r²SCAN gives Pb3Sn3Se2Te4 in C2/m (remark: doubtful: it includes the strain energy of another functional's geometry) an energy of formation of -0.42 eV/atom. r²SCAN predicts that trigonal MnZnS2 in P3m1 (ferromagnetically ordered) has a largest spin moment on one atom of 4.413 μB. HSE gives FeB-type titanium monoboride (biaxially strained by +2.4% in the (010) plane) a calculated band gap of 0.00 eV. Experiment gives unstrained TiB (Pnma) a band gap of 0 eV (a metal, no gap). r²SCAN gives orthorhombic WNb2MoAs4 in Pmm2 an energy of formation of -0.44 eV/atom.